| Formula | Symmetry | Case | Functional | Remark | Result |
|---|---|---|---|---|---|
| Mg4VO5 | I4/m | (001) surface, 6.4 Å film | r²SCAN+D3(BJ)-ATM | not the ground state | largest spin moment on one atom 2.391 μB |
| rhombohedral Ca₂RuAgO₆ | R3 | - | AM05 | - | largest spin moment on one atom 0.842 μB |
| orthorhombic In₂AsSb | Pmc2₁ | v_Sb[0], 32-atom cell | B1WC | - | largest spin moment on one atom 0.073 μB |
| alpha-NiMoO₄ | - | Ta_Ni (site 1 of 2), 1 in 4 | r²SCAN | - | largest spin moment on one atom 1.669 μB |
| delafossite ScCuO₂ | R3̄m | As_Cu, 1 in 7 | HSE06 | doubtful: differences from other cells or methods may come from unequal k-meshes, smearings or other settings | largest spin moment on one atom 0.428 μB |
| Rh2O3(II)-type Al₂O₃ | - | Mo_Al, 6.25% Mo | PBEsol+SOC | doubtful: differences from other cells or methods may come from unequal k-meshes, smearings or other settings | largest spin moment on one atom 2.391 μB |
| rhombohedral Mg₂Cd₂S₃Se | R3m | v_Mg[0] (next to 3 S and 1 Se), 32-atom cell | LDA | - | largest spin moment on one atom 0.000 μB |
| rhombohedral La₆IrO₁₂ | R3̄ | - | r²SCAN | doubtful | largest spin moment on one atom 1.400 μB |
| monoclinic Cs₂KCr₃Te₆ | C2/m | - | B3LYP | - | largest spin moment on one atom 3.318 μB |
| hexagonal Y₃CoAlS₇ | P6₃ | - | HLE17 | - | largest spin moment on one atom 1.095 μB |
| Cs2TlVF6 | - | (110) film, about 13 Å thick, with Cl for the outermost F | r²SCAN | - | largest spin moment on one atom 1.632 μB |
| hexagonal PuCl₃ | P6₃/m | (0001) slab, 4.2 Å film | LDA+U+SOC | - | largest spin moment on one atom 4.644 μB; largest orbital moment on one atom, in size 3.814 μB |